rev-vdW-DF2 predicts that the reaction Ni(tmeda)Cl2* + Al(C2H5)3* → Ni(tmeda)Cl* + Al(C2H5)3Cl* on Al/Ni-terminated NiAl(110) (tmeda: tetramethylethylenediamine) (remark: this method puts whole depositions too far uphill) has a reaction energy (each species adsorbed separately) of -0.80 eV.

rev-vdW-DF2//r2SCAN+rVV10 predicts that the reaction Si2H6(g) → SiH3* + SiH3* (dissociative adsorption; SiH3 goes to the Sb atom and SiH3 to the Si atom) at the two atoms of one dimer (bare Si and bare Sb) on Si(001)-(2×1) with all other surface sites capped by H (2.36 nm² cell) (remark: not checked against measurements; other bonds change too; the surface rearranged as it relaxed) has a reaction energy (from the separated reactants to the product) of -0.39 eV.

optB88-vdW//rev-vdW-DF2 predicts that the reaction CH2C* → CH2* + C* on Mo(110) (remark: not checked against measurements) has a reaction energy (each species adsorbed separately) of -0.11 eV.

optB88-vdW//rev-vdW-DF2 predicts that the reaction Si2H6* → SiH3SiH2* + H* on Ru(0001) precovered with 11.8 Si per nm² (1.02 nm² cell) (remark: not checked against measurements; the surface itself rearranges; the layer rearranges into a lower form than its reference; the layer has a lower arrangement that the search missed) has a reaction energy (each species adsorbed separately) of -1.45 eV.

optB88-vdW//r2SCAN+rVV10 predicts that the reaction O-H* + AlMe2(OiPr) → O-AlMe(OiPr)* + CH4 (AlMe2(OiPr) = isopropoxodimethylaluminium) at a full inhibitor layer of aniline (bound by aniline + OH* → C6H6N* + H2O; 4.5 per nm²), less one molecule per cell, on amorphous Al₂O₃ surface bearing 7.2 OH groups per nm² (1.11 nm² cell) (remark: not checked against measurements; one patch of a glass that a learned potential made; other bonds change too; the slab has a lower form) has a reaction energy (from the separated reactants to the adsorbed products) of -1.36 eV and a reaction energy (from the separated reactants to the separated products) of -2.39 eV.

optB88-vdW//rev-vdW-DF2 gives the reaction IrO(hfac)* → Ir(hfac)* + O* on Ir(111) (hfac: hexafluoroacetylacetonate) (remark: this method puts whole depositions too far uphill) a reaction energy (each species adsorbed separately) of -0.08 eV.

rev-vdW-DF2//r2SCAN+rVV10 gives the reaction [C6H4N3]* + MoO2Cl2 → Cl* + [C6H4N3]MoO2Cl at a full inhibitor layer of benzotriazole (bound by benzotriazole + OH* → C6H4N3* + H2O; 2.1 per nm²) on amorphous SiO₂ surface bearing 4.1 OH groups per nm² (1.45 nm² cell) (remark: not checked against measurements; one patch of a glass that a learned potential made; the slab has a lower form) a reaction energy (from the separated reactants to the adsorbed products) of -0.15 eV and a reaction energy (from the separated reactants to the separated products) of 0.61 eV.

RPBE//r2SCAN+rVV10 predicts that the reaction GeH2* → GeH* + H* (decomposition of an adsorbed fragment; the group's H moves to a surface Ge atom that is bonded to its site) bridging neighbouring atoms of two dimers in one row (Si and Si) on otherwise clean Si₀.₅Ge₀.₅(001)(2×1) of an unrelaxed epilayer lattice-locked to silicon, −2.0% biaxial strain (2.36 nm² cell) (remark: not checked against measurements; one random arrangement of the alloy) has a reaction energy (to the product, at the best site found) of -0.23 eV.

r2SCAN+rVV10//rev-vdW-DF2 gives the reaction Cu(hfac)(vtms)* + O* → Cu(CF3C(O)CC(CF3)O)(vtms)* + OH* on Cu(111) (hfac: hexafluoroacetylacetonate, vtms: vinyltrimethylsilane, SiC5H12) (remark: this method puts whole depositions too far uphill) a reaction energy (each species adsorbed separately) of -0.35 eV.

rev-vdW-DF2 predicts that the step Ni(CH₃NC(CH₃)NCH₂)L* → NiL* + CH₃NC(CH₃)NCH₂* (L = N,N'-dimethylacetamidinate) on Ni/Si-terminated NiSi(111) (Me-amd: N,N'-dimethylacetamidinate) (remark: this method puts whole depositions too far uphill) has a reaction energy (each species adsorbed separately) of -0.33 eV.

rev-vdW-DF2 predicts that the reaction Ta(N(CH3)2)4N* → Ta(N(CH3)2)3N* + N(CH3)2* on N-terminated ε-TaN(10-11) (remark: this method puts whole depositions too far uphill) has a reaction energy (each species adsorbed separately) of -1.79 eV.

ωB97M-V//r2SCAN+rVV10 predicts that the reaction O-H* + HfCl4 → O-HfCl3* + HCl at a full inhibitor layer of (dimethylamino)trimethylsilane (bound by SiMe3(NMe2) + H* → SiC3H9* + C2H7N; 2.5 per nm²), less one molecule per cell, on amorphous HfO2 with 6.7 OH per nm² (1.19 nm² cell) (remark: not checked against measurements; one patch of a glass that a learned potential made; other bonds change too) has a reaction energy (from the separated reactants to the separated products) of -0.82 eV.

r2SCAN on r2SCAN+rVV10 geometries predicts that the reaction Mg-O + H2O → Mg-OH + H-O of one molecule with one Mg-O bond in amorphous MgAl2O4 (at one 2.14 Å bond picked for a low product, with the attacked Mg bonded to 5 O, and the leaving O to 2 Al and 2 Mg at angles of 106°, 116° and 130° to the bond) (remark: the same calculation in r2SCAN+rVV10 missed its lab check on reaction energies; a learned potential made the glass; other bonds change too; the search is unsure in glasses with a metal; includes a lasting rearrangement of the glass) has a reaction energy (from the free gas and the empty glass, negative if favourable) of -0.73 eV.

ωB97M-V//r2SCAN+rVV10 gives the reaction C6H4N3* + H* → benzotriazole at a full inhibitor layer of benzotriazole (bound by benzotriazole + NH2* → C6H4N3* + NH3; 3.4 per nm²) on a-Si₃N₄ with an areal density of 4.3 per nm² for NH₂ and 4.3 per nm² for NH (1.16 nm² cell) (remark: r2SCAN+rVV10 missed its lab check on layers' densities and losses; its edge-sharing tetrahedra may be unusually reactive; one patch of a glass that a learned potential made; the slab has a lower form) a reaction energy (to the adsorbed products) of 3.38 eV, a reaction energy (to the separated products) of 3.90 eV and a desorption energy of the gaseous product of 0.53 eV.

optB88-vdW//r2SCAN+rVV10 predicts that the reaction butanal → butanal* (bound by its C and its O) on hydroxylated m-ZrO₂(-111) surface (4.5 bridging OH/nm²) (1.33 nm² cell) (remark: not checked against measurements) has a reaction energy (from the separated reactants to the adsorbed products) of -1.11 eV.

r2SCAN+rVV10//rev-vdW-DF2 predicts that CCCC(ads) → 2 C2(ads) on RuAl(100) with Al termination (remark: not checked against measurements) has a reaction energy (each species adsorbed separately) of -0.27 eV.

PBE0-D3(BJ) on r2SCAN+rVV10 geometries gives the reaction Si-N + H2S → Si-SH + H-N of one molecule with one Si-N bond in hydrogenated amorphous SiCN with 39 atomic percent hydrogen (simulated as Si₃₆N₂₂C₂₈H₅₄) (at one 1.71 Å bond picked for a low transition state, with the attacked Si bonded to 4 N, and the leaving N to 1 H and 2 Si at angles of 112° and 127° to the bond) (remark: the same calculation in r2SCAN+rVV10 missed its lab check on reaction energies; the glass is a bond-switching model; the attacked bond doesn't fully break; the product is barely a minimum) a reaction energy (from the free gas and the empty glass, negative if favourable) of 0.03 eV.

optB88-vdW//r2SCAN+rVV10 gives the reaction [C2H3O2]* + MoCl5 → Cl* + [C2H3O2]MoCl4* at a full inhibitor layer of acetic acid (bound by AcOH + OH* → C2H3O2* + H2O; 3.9 per nm²) on amorphous Ta₂O₅ surface bearing 4.7 OH groups per nm² (1.27 nm² cell) (remark: not checked against measurements; in the adsorbed product the ligand only bridges to the surface; one patch of a glass that a learned potential made; other bonds change too; the slab has a lower form) a reaction energy (from the separated reactants to the adsorbed products) of -1.65 eV.

RPBE//r2SCAN+rVV10 gives the reaction CH3* + H* → CH4(g) (recombinative desorption) at two bonded surface atoms (Ga-CH3 and N-H) on otherwise adsorbate-free GaN(10-10) surface (1.32 nm² cell) (remark: not checked against measurements) a reaction energy (to the separated products) of 1.11 eV, a reaction energy (to the adsorbed products, before desorption) of 1.22 eV and a desorption energy of the gaseous product of -0.11 eV.

optB88-vdW//rev-vdW-DF2 gives dissociation of adsorbed SiClF₃ into SiClF₂* and F* on Si-terminated t-WSi₂(112) (tetragonal) (remark: not checked against measurements) a reaction energy (each species adsorbed separately) of -1.11 eV.

r2SCAN+rVV10 gives the reaction O-H* + BCl3 → O-BCl2* + HCl on a-Si₂N₂O with NH₂, OH and NH surface densities of 1.7, 3.4 and 3.4 nm⁻² (1.18 nm² cell) (remark: not checked against measurements; its edge-sharing tetrahedra may be unusually reactive; one patch of a glass that a learned potential made; the adsorbed by-product has given its proton to another atom; the slab has a lower form) a reaction energy (from the separated reactants to the adsorbed products) of -1.56 eV and a desorption energy of the gaseous product of 0.75 eV.

RPBE//rev-vdW-DF2 predicts that scission of surface-bound Ti(NH₃)Cl₃ into surface-bound TiCl₃ and NH₃ on the N/Ti termination of TiN(100) (remark: this method puts whole depositions too far uphill) has a reaction energy (each species adsorbed separately) of 0.17 eV.

r2SCAN+rVV10 gives the etch step *TiF2 + *O + HF(g) + HF(g) → *TiF2-F + *O-H + HF(g) (HF splitting its H-F bond over TiF2 and O, with a second HF as the proton's relay) on fluorinated rutile TiO2(110), with 5.2 terminal F and 5.2 bridging F per nm² (at a site where one Ti atom starts bonded to O at 1.86, O at 1.90, O at 1.90, O at 2.02, F at 1.97, F at 1.97 Å, 1.15 nm² cell) (remark: not checked against measurements; other bonds change too; sensitive to the slab's thickness; the surface is metastable, as it has a lower form) a reaction energy (from the separated reactants to the separated products, at the best site found) of -1.07 eV.

optB88-vdW//r2SCAN+rVV10 gives the reaction Hf(NMe2)4 → Hf(NMe2)3* + NMe2* (Hf(NMe2)4 = tetrakis(dimethylamido)hafnium) at a full inhibitor layer of acetic acid (bound by AcOH + OH* → C2H3O2* + H2O; 5.6 per nm²) on Cu₂O(100) with a bridging OH density of 5.6 nm⁻², as a model of the native oxide on Cu (1.43 nm² cell) (remark: not checked against measurements; a surface atom is drawn up, over an unknown barrier; in the adsorbed product the ligand only bridges to the surface) a reaction energy (from the separated reactants to the adsorbed products) of 1.35 eV.